Simulation summary

sodium strontium orthoborate (NaSrBO3) in P21/c, monoclinic; HSE06; computed direct band gap 5.68 eV; computed band gap with SOC 5.68 eV
Zr4Si4As2SeS in P4/nmm, tetragonal; r2SCAN; magnetic moment per atom 0.0 Bohr magnetons per atom
Li2Ni4O5 in P-3m1, trigonal; r2SCAN+U+rVV10 (remark: the magnetic order is undecided); maximum atomic magnetic moment μ_max 1.68 Bohr magnetons; lowest energy among non-FM spin configurations, referenced to FM -81 meV per magnetic atom
Ta4CoSe2 in I4/mmm; r2SCAN+rVV10; ΔH_f -0.3 eV per atom
gadolinium pyrosilicate (Gd2Si2O7) in C2/m, monoclinic; r2SCANh; maximum atomic magnetic moment μ_max 6.88 Bohr magnetons; magnetisation μ_0M 0.00 T; lowest energy among non-FM spin configurations, referenced to FM -2 meV per magnetic atom
MgCdPN3 (011) surface in Pna21, orthorhombic; r2SCAN (remark: may be polar); surface energy γ 1.7 J/m^2
Cr3B4 (121) surface in Immm, orthorhombic; r2SCAN; surface energy γ 2.5 J/m^2
RbSc2Hf2N5 in R-3m, rhombohedral; r2SCAN; Wulff-averaged surface energy 0.91 J/m^2; area fraction of the dominant facet family in the Wulff shape 57 %; flatness of the Wulff construction 2.17; elongation of the Wulff polyhedron 1; degree of sphericity of the equilibrium crystal habit 0.76; energy of formation for a particle 5 nanometres in size -1.688 eV per atom